Computed values

Q: What does r²SCAN-L give for Al5N4P [I-4m2, No. 119]?
A: The ΔHf is -1.23 eV/atom.

Q: What does BEEF-vdW give for kesterite-type copper zinc tin sulphide (+2.4% biaxial strain in the (001) plane, other dimensions held)?
A: The E_strained − E_unstrained is 9.267 meV per atom and the mean in-plane stress σ∥ (positive = tensile) is 2.930 GPa.

Task: estimate the vdW-DF2 result for KInC2O6 [R-3, No. 148].
Answer: lowest optical phonon frequency at Γ (imaginary shown as negative) 112.0 cm⁻¹

Task: estimate the HSE result for SrLiAs [P-6m2] (remark: without LO-TO splitting).
Answer: highest phonon wavenumber at q = 0 (without LO–TO splitting) 402 cm⁻¹

Q: What does GGA-PBEsol give for TiCu2Al [P4mm, No. 99]?
A: The elastic stiffness constant C13 is 133.0 GPa, the elastic stiffness constant C33 is 145.2 GPa, the elastic stiffness constant C44 is 104.1 GPa, the ħω_p (directional average) is 4.507 eV, the Drude ħω_p (ab-plane component) is 4.378 eV and the bare c-axis plasma frequency ωp,c is 4.753 eV.

Task: estimate the r²SCAN result for WMoSi2C4 [P3m1] (+2% uniaxial strain along [0001], other dimensions held).
Answer: density of states N(E) averaged over approximately EF ± 0.2 eV 0.397 states/eV per atom, E_strained − E_unstrained 7.085 meV per atom and applied uniaxial stress (σ > 0 for tension) 9.672 GPa

Task: estimate the GGA-PBEsol result for pyroxene-type BiGaO3 (-2.4% uniaxial strain along [001]).
Answer: lowest optical phonon frequency at Γ (imaginary shown as negative) 29.81 cm⁻¹, ⟨ε∞⟩ 5.380 and long-wavelength refractive index n∞ averaged over polarisation directions 2.320

Q: What does r²SCAN give for CdHg3F8 [Pm, No. 6]?
A: The static k value is 14.0.

Q: What does r²SCAN give for Ga2BNP2 [Cm, No. 8]?
A: The lowest optical phonon frequency at Γ (imaginary shown as negative) is 132.4 cm⁻¹.

Task: estimate the HSE result for Na2AcLuS4 [P2/m] (on the lattice of Na2AcLuSe4).
Answer: theoretical band gap 3.64 eV

Task: estimate the HSE result for iron diantimonide (FeSb2) [I4/mcm, No. 140].
Answer: density of states N(E) averaged over approximately EF ± 0.2 eV 0.320 states/eV per atom, spin polarization around the Fermi energy 33.44 % and highest spin moment of any atom 3.219 μ_B

Task: estimate the HSE result for Li2LaAgI6 [P-3m1] (remark: doubtful).
Answer: average electron effective mass 0.80 m0